Calculated properties

KZn4P3 (R-3m); HSE06; complexity factor of the electrons in HSE06 15.9; electron mass in HSE06, in the lightest direction 0.23 mₑ; electron mass in HSE06, in the heaviest direction 2.20 mₑ; least vertical distance from the electrons' band to the next, near its edge, in HSE06 0.73 eV; assured complexity factor of the electrons in HSE06 15.88; assured density-of-states mass of the electrons in HSE06 2.08 mₑ
Mg2PtO4(110) slab (Imma); r²SCAN+rVV10; surface energy 1.9 J/m²
tetragonal Mg2CoH5; r²SCAN+rVV10; energy of formation -0.3 eV per atom [experiment: formation enthalpy = -215 kJ/mol]
orthorhombic GeS; HSE06+D3; highest vibration at Γ, without the longitudinal shift, in HSE06 345 cm⁻¹; share of the strongest infrared line in the strength of all, in HSE06 38 %; strength of the strongest infrared line in HSE06 407 km/mol per formula unit; strength per volume of all the infrared lines in HSE06 25.29 km/mol per Å³; frequency of the strongest infrared line in HSE06 223 cm⁻¹
CaZnTeS(11-20) slab (P3m1); r²SCAN; ionization potential 5.1 eV
Ba3Hf2O7 (I4/mmm); r²SCANh (remark: without LO-TO splitting); top optical phonon 682 cm⁻¹
AgInS2 (Pna21); r²SCAN; lattice thermal conductivity along a at 300 K by the Boltzmann equation in r2SCAN 0.82 W/(m K); lattice thermal conductivity along b at 300 K by the Boltzmann equation in r2SCAN 0.86 W/(m K); lattice thermal conductivity along c at 300 K by the Boltzmann equation in r2SCAN 0.96 W/(m K); free path beyond which half of the heat is carried at 300 K by the Boltzmann equation in r2SCAN 26.6 nm; mean lattice thermal conductivity with one isotope of each element at 300 K by the Boltzmann equation in r2SCAN 0.88 W/(m K); share of the heat-carrying phonons' scattering that is by four-phonon collisions at 300 K by the Boltzmann equation in r2SCAN 33.2 %
TaVW (Imma); Ziman's formula (on r²SCAN's electron-phonon coupling, with PBEsol's spin-orbit correction); rise of the phonon-limited resistivity with temperature at 300 K in r2SCAN, with any correction for spin-orbit coupling 0.388 % per K